Calculated properties

When the (0001) surface of Zr3C2 (space group R-3c) (10.7 Å thin film) is calculated with PBEsol, the surface energy is 1.17 J/m². When the (11-20) surface of PbGe2C (space group P-6m2) (7.9 Å thin film) is calculated with PBE, the surface energy is 0.46 J/m².